HSE06-D3(BJ)//r2SCAN+rVV10 with a ωB97M-V cluster correction run on H/Si(111) at a coverage of one H on every top-layer Si atom, etch step (*Si)SiH2F + H2O(g) → *SiH + SiH2F(OH)(g) (H2O breaking the last Si-Si back bond), lateral cell size: 1.15 nm² (remark: not checked against measurements) finished: pre-reaction adsorption energy (negative = favorable) = -0.18 eV, net energy change from isolated reactants to isolated products = -0.87 eV, reaction energy from separated reactants to adsorbed products = -1.10 eV, E_des of the gaseous product = 0.23 eV
HSE06-D3(BJ)//r2SCAN+rVV10 with a ωB97M-V cluster correction run on Ge(111), with one F on each top Ge atom, etch step (*Ge)3GeF + HF(g) → (*Ge)2GeF2 + *GeH (HF breaking the Ge-Ge back bond), 1.25 nm² cell (remark: not checked against measurements; a structure isn't fully relaxed) finished: pre-reaction adsorption energy (negative = favorable) = -0.30 eV, relative energy of the product (separated reactants = 0) = 0.59 eV